Calculated properties

Hg2BeTe3 (space group Cmc21), point defect I_Te, 8b (0.15 0.19 0.39), allowed μi giving the lowest defect E_form; r2SCAN+rVV10 with HSE06 band edges; formation energy with the Fermi level at midgap 0.83 eV
SrCaO2 (space group I41/amd), point defect Li_Sr; r2SCAN with HSE06 band edges (remark: further charges may be stable); ZPL (e⁻ capture at q = 0) 4.07 eV; dFC (electron capture, initial charge state 0) 0.98 eV; average vibrational quantum for electron capture by a centre of charge 0 46 meV; S (Huang–Rhys, lower bound) for e⁻ capture at q = 0 21.5; configuration-coordinate crossing-point barrier for electron capture by the 0 charge state 2.43 eV; luminescence band maximum for radiative capture of an electron by the defect with charge 0 3.09 eV